At the level of a mean-field microkinetic model on rev-vdW-DF2 (worse than guessing on published processes), Rh(acac)3/O<sub>3</sub> thermal ALD of Rh on the Rh(211) substrate with an extra H<sub>2</sub> step ending each cycle (doses: 10 Pa for 2 s then 100 Pa for 10 s then 100 Pa for 10 s, with 5 s purges, acac: acetylacetonate) (remark: this model missed its lab check; every site acts as a step edge in the model; the model has no sink for the precursor's carbon, so any that stays limits growth; saturation is unsure, as dense layers rebuild the surface; self-limited growth) shows a net Rh growth per cycle (100 °C) of 0.28 atoms/nm², a net Rh growth per cycle (200 °C) of 0.81 atoms/nm², a net Rh growth per cycle (300 °C) of 1.0 atoms/nm² and a net Rh growth per cycle (400 °C) of 0.94 atoms/nm².